crystal & case & functional & remark & standard ΔG at 25 °C [kJ/mol] \\
\hline
the aqueous conversion of [Mg(SO4)(H2O)5] (octahedral, singlet, ligand bound by 1 sulfuryl O) to [Mg(SO4)(H2O)4] (octahedral, singlet, ligand bound by 2 sulfuryl O) & balanced by liquid water; ligand, in any protonation state: sulfate & ωB97M-V/SMD//B3LYP-D4 with no outer waters & not checked against measurements & 8.3 \\
the aqueous conversion of [Ce(C2H4NO2)2(H2O)5]⁺ (tricapped trigonal prismatic, doublet, ligand bound by 2 amine N and 2 carboxyl O) to [Ce(C2H4NO2)2(H2O)4]⁺ (square antiprismatic, doublet, ligand bound by 2 amine N and 2 carboxyl O) & balanced by liquid water; ligand, in any protonation state: glycinate & ωB97M-V/SMD//B3LYP-D4 with no outer waters & not checked against measurements & -6.8 \\
the aqueous conversion of [MoO3(C2O4)]²⁻ (distorted trigonal bipyramidal, singlet, ligand bound by 2 carboxyl O) to [MoO2(C2O4)(OH)2]²⁻ (octahedral, singlet, ligand bound by 2 carboxyl O) & balanced by liquid water; ligand, in any protonation state: oxalate & ωB97M-V/SMD//B3LYP-D4 with no outer waters & not checked against measurements & 13.5 \\
the aqueous conversion of [Ge(C2O4)(OH)3(H2O)]⁻ (distorted octahedral, singlet, ligand bound by 2 carboxyl O) to [Ge(C2O4)(OH)3]⁻ (trigonal bipyramidal, singlet, ligand bound by 2 carboxyl O) & balanced by liquid water; ligand, in any protonation state: oxalate & r2SCAN-D4/SMD//B3LYP-D4 with no outer waters & not checked against measurements & -10.8 \\
the aqueous conversion of [Ca(C5H7O2)(H2O)5]⁺ (pentagonal bipyramidal, singlet, ligand bound by 2 carbonyl O) to [Ca(C5H7O2)(H2O)4]⁺ (octahedral, singlet, ligand bound by 2 carbonyl O) & balanced by liquid water; ligand, in any protonation state: acetylacetonate & ωB97M-V/SMD//B3LYP-D4 with no outer waters & not checked against measurements & 8.3 \\
aqueous conversion of [Hf(SO4)2(H2O)4] (dodecahedral, singlet, ligand bound by 4 sulfuryl O) to [Hf(SO4)2(H2O)6] (square antiprismatic, singlet, ligand bound by 2 sulfuryl O) & balanced by liquid water; ligand, in any protonation state: sulfate & r2SCAN-D4/SMD//B3LYP-D4 with no outer waters & not checked against measurements & 17.3 \\
aqueous conversion of [TeO(OH)2(H2O)] (seesaw, singlet) to [TeO(OH)2] (trigonal pyramidal, singlet) & mass-balanced with liquid-phase water & ωB97M-V/SMD//B3LYP-D4 with no outer waters & not checked against measurements & -7.1 \\
the aqueous conversion of [Sb(H2SiO4)(OH)2(H2O)]⁻ (seesaw, singlet, ligand bound by 1 O, protonated at O ×2) to [Sb(H2SiO4)(OH)2]⁻ (trigonal pyramidal, singlet, ligand bound by 1 O, protonated at O ×2) & balanced by liquid water; ligand, in any protonation state: silicate & LC-ωPBE-D3(BJ)/SMD//B3LYP-D4 with no outer waters & not checked against measurements & -1.4 \\